Simulation summary

When the (110) surface of Sc-Zr-Zn compound ScZrZn2 in P4/mmm, no. 123 (6.9-Å-thick slab) is calculated with HSEsol+SOC, the workfunction is 3.95 eV.
We ran r2SCAN+SOC on the (100) surface of W-Pd compound WPd3 in Pmmn, no. 59 (6.8-Å-thick slab) and found that its workfunction is 5.03 eV.
We ran LDA on the (110) surface of Co2AlSi in P4/mmm (11.4 Å film) and found that its workfunction is 5.12 eV.
We ran LDA on the (10-11) surface of Sr-Pt-Au compound Sr4Pt2Au in R-3m, no. 166 (8.8-Å-thick slab) and found that its workfunction is 2.69 eV.